## Rb$_2$Ge$_2$PAs (P3m1)
DFT (PBEsol) results
bulk modulus: 36 GPa

## PbMn$_2$STe$_2$ (Imm2)
DFT (r2SCAN) results
remark: not the ground state
formation energy: -0.55 eV per atom

## δ-WN (P-6m2), +2.25% shear strain between [0001] and [1-100]
optB88-vdW results
density of states within about 0.2 eV of the Fermi level: 0.533 states/eV per atom
mean Fermi velocity: 6.769 10⁵ m/s
energy relative to the unstrained cell: 1.628 meV/atom
shear stress: 2.306 GPa

## C20F18N4 (P-1)
PET-MAD-S 1.6+D3(BJ) (machine-learned potential) results
bulk modulus: 9 GPa

## Sr$_2$TeCl$_2$ (P$\bar{3}$m1)
r²SCAN+D3(BJ) results
remark: doubtful
hole mass (harmonic mean over directions): 0.830 m_e

## monoclinic La4IrSeS2 (P2/m, no. 10)
PET-OMAD-S (machine-learned potential) results
lowest optical phonon at the zone centre (negative if imaginary): 50.03 cm⁻¹

## Hf2S3Se (Cm)
HSE06+D3(BJ) results
calculated band gap: 1.85 eV

## Ta$_2$VFe$_3$ (R$\bar{3}$m), (0001) plane strained biaxially by +1.5%
vdW-DF2 results
density of states within about 0.2 eV of the Fermi level: 1.202 states/eV per atom
spin polarisation near the Fermi level: -1.40 %
largest spin moment on one atom: 0.880 μB
energy relative to the unstrained cell: 6.204 meV/atom
mean in-plane stress, positive in tension: 4.769 GPa